Computed values

| Crystal | Space group | System | Functional | Remark | Result |
|---|---|---|---|---|---|
| D022 Al3Hf | I4/mmm | Al3Ti-type structure | r2SCAN with spin–orbit coupling | not checked against measurements | Sharvin conductance per unit area through the (001) plane 0.468 ×10¹⁵ S/m²; Sharvin conductance per unit area through the (100) plane 0.514 ×10¹⁵ S/m²; Sharvin conductance per unit area through the (110) plane 0.460 ×10¹⁵ S/m²; Sharvin conductance per unit area through the (101) plane 0.508 ×10¹⁵ S/m²; Sharvin conductance per unit area through the (111) plane 0.467 ×10¹⁵ S/m²; orientation-averaged ballistic conductance per unit area 0.488 ×10¹⁵ S/m² |
| SiCl2N(C(CH3)(NCH(CH3)2))(CH(CH3)2) adsorbed on Ni-terminated δ-Ni2Si(100) (axes b < a < c) | - | - | rev-vdW-DF2 | this method missed its lab check | formation energy, gas references CH4, NH3, SiH4, HCl and H2 2.23 eV |
| O⁻ production by DEA to gas-phase AsOI with AsI as the neutral fragment | - | - | CCSD(T)//ωB97X-D3(BJ) | not checked against measurements | thermodynamic threshold energy at 0 K 3.63 eV |
| HCHO surface species on an MoSi2(112) slab (tetragonal, Si-terminated) | - | - | detailed balance with unit sticking on RPBE//rev-vdW-DF2 | the same calculation in rev-vdW-DF2 missed its lab check on binding energies | log10(k_d/s⁻¹) for desorption at 200 °C 5.7; log10(k_d/s⁻¹) for desorption at 300 °C 7.7; log10(k_d/s⁻¹) for desorption at 400 °C 9.1 |
| Zr-site Mo in free-standing 1T-ZrS2 single layer | - | - | rev-vdW-DF2 | not checked against measurements | formation energy when neutral (from bcc Mo and hcp Zr) 3.95 eV |
| free-standing (0001) film of 6 cation layers cut from hexagonal (P-3m1) La2O3 | - | indices in the a, b, c = 3.9, 3.9, 6.1 Å setting, adsorbate-free | HSE06 on r2SCAN+rVV10 geometries | this method missed its lab check; the k-mesh can miss a band edge | ionisation energy I from bulk E_v (mean of top and bottom faces) 6.29 eV |
| appearance of H⁺ from gaseous CHI under electron impact (co-products: CI + 2 e⁻) | - | - | CCSD(T)//ωB97X-D3(BJ) | a ground state's spin is unsure; spin-contaminated | thermodynamic threshold energy at 0 K 17.01 eV |
| isolated neutral Ca–Cd atom pair | - | pair energy minus the sum of the isolated-atom energies, lowest state found | scalar-relativistic MP2 | not checked against measurements | V(r = 0.7 Å) 568.8 eV; V(r = 0.8 Å) 340.2 eV; V(r = 0.9 Å) 213.8 eV; V(r = 1 Å) 140.0 eV; V(r = 1.1 Å) 94.18 eV; V(r = 1.2 Å) 64.43 eV |